According to MGGAC, O6 Ta1 Ti2 (P-31m) (P-31m order with 67% unlike pairs) has a DOS near E_F (about ±0.4 eV) of 0.422 states/eV per atom, a spin polarisation of the electronic states near the Fermi level of 71.12 % and a maximum spin magnetic moment on a single atom of 0.412 Bohr magnetons.

At the PET-OMat-S (machine-learned potential) level, Al2 Cu1 Ir2 Mn1 Zr2 (Fmm2) shows a bulk modulus of 162 GPa.

At the r2SCAN level, Ba1 Ir1 Pt1 Se6 (P312) shows a DOS near E_F (about ±0.2 eV) of 0.798 states/eV per atom.

According to BLYP, Rb2IrCl2Br4 (I4/mmm) (remark: doubtful: it includes the strain energy of another functional's geometry) has an E_f of -1.23 eV/atom.

At the HSE06 level, Hf3VO8 (P-4m2) shows a net magnetization of 0.08 μ_B/atom.

At the LDA level, BaPbHf2O6 (Pmm2) shows an effective mass of electrons of 0.95 m₀.

At the M06-HF level, CO₂ (carbon dioxide) (Cmce) shows a calculated minimum direct energy gap of 15.69 eV and a median optical excitation energy of 20.04 eV.

At the PBEsol+DMFT level, Co3 Ni1 Pt3 Sn1 (Amm2) shows a maximum dynamically screened moment of a d shell in the paramagnetic state of 1.479 Bohr magnetons, a maximum instantaneous local moment of a d shell of 1.820 Bohr magnetons and a quasiparticle mass enhancement of 4.163.

According to PBEsol+SOC, Bi2 Cu1 U1 (P4/nmm) (remark: not the ground state) has a net magnetization of 0.49 μ_B/atom.

At the HSE06 level, Cs2FeF6 (P-3m1) (spins alternating (10-11) planes) shows a calculated energy gap of 2.10 eV.

According to HSE03, Ni6 Sn1 Sr2 (C2/m) (+1% uniaxial strain along [100]) has a V/N of 16.9 A^3/atom.

At the PET-OMAD-S (machine-learned potential) level, Al2 B2 N1 P3 (P3m1) shows a V/N of 13.1 A^3/atom.